Computed values

Within DFT-r2SCAN, the (11-20) surface of LiAgCl2 (R3m) (6.0 Å film) is found to have an electron affinity of 3.29 eV.

When GaAs (F-43m) is measured, the electron affinity is 4.05 eV (revised for more recent band gap values). The (11-20) surface of wurtzite GaAs (6.0 Å film) was studied in HSE06@PBE, where its electron affinity equals 4.24 eV.

Within DFT (LDA), the (110) surface of B2 CsCl (5.6 Å film) is found to have an electron affinity of 1.21 eV.

Within DFT-PBEsol, the (110) surface of SnPtTe4 (Imma) (5.7 Å film) is found to have an electron affinity of 4.40 eV.

Within DFT-PBEsol, the (100) surface of BaZnAsF (P4/nmm) (8.4 Å film) is found to have an electron affinity of 2.67 eV.

The (11-20) surface of ordered Cd0.5Zn0.5S0.75Te0.25 (P3m1) (10.1 Å film) was studied in DFT-PBEsol, where its electron affinity equals 3.99 eV.

A two-dimensional (2D) nanosheet of SnBeS2 (Cm) (2 layers) was studied in DFT (LDA) (remark: doubtful), where its electron affinity equals 4.74 eV.

Within BLYP, the (110) surface of zinc-blende Si0.5Ge0.5 (7.9 Å film, hydrogen-capped) is found to have an electron affinity of 3.13 eV.

In experiments on GaP (zincblende, F-43m), the electron affinity is 3.8 eV (298 K). Within DFT-PBE, the (0001) surface of GaP (R-3m) (6.4 Å film) is found to have an electron affinity of 3.20 eV.

Within vdW-DF-C09, the (100) surface of ordered Sn0.4Ge0.6 (C2/m) (6.2 Å film, hydrogen-capped) is found to have an electron affinity of 3.64 eV.

A two-dimensional (2D) nanosheet of BiSbTe3 (C2/m) (2 layers) was studied in r2SCAN+rVV10, where its electron affinity equals 4.31 eV.

Within r2SCAN+D3(BJ), a sheet of GaS (P-6m2) (1 layer) is found to have an electron affinity of 3.63 eV.